First-principles data

| crystal | space group | theory | shear modulus [GPa] | Young's modulus [GPa] | Poisson ratio | density [g/cm³] | hydrostatic bulk modulus [GPa] | universal anisotropy index | measured |
|---|---|---|---|---|---|---|---|---|---|
| CuY₄O₇ | C2/m, no. 12 | DFT (r2SCAN) | 59.1 | 156 | 0.32 | 5.71 | 132 | 3.8 | - |
| Pt₃IrLa₂Si₄ | P4̄m2, no. 115 | DFT (r2SCAN) | 57.0 | 152 | 0.34 | 10.8 | 155 | 1.8 | - |
| SrAuSb | P63/mmc | r2SCAN+rVV10 | 32.8 | 82.7 | 0.26 | 8.13 | 51.7 | 0.58 | - |
| Rb₂C₆O₄Br₂·2H₂O | P2₁/c, no. 14 | r2SCAN+rVV10 | 11.0 | 28.3 | 0.29 | 3.05 | 20.0 | 0.98 | - |
| actinium(III) chloride | P6₃/m, no. 176 | r2SCAN+rVV10 | 16.9 | 43.1 | 0.28 | 4.84 | 31.0 | 0.84 | density = 4.81 g/cm³ (printed as specific gravity) |
| Ga₂PdCa₂ | C2/m, no. 12 | DFT (r2SCAN) | 22.3 | 59.1 | 0.32 | 4.78 | 54.7 | 0.43 | - |
| CoY₃La | C2/m, no. 12 | DFT (r2SCAN) | 19.9 | 51.8 | 0.30 | 5.20 | 42.5 | 0.34 | - |
| K₂P₃ | Fddd, no. 70 | r2SCAN+rVV10 | 11.1 | 28.2 | 0.28 | 2.03 | 20.6 | 0.15 | - |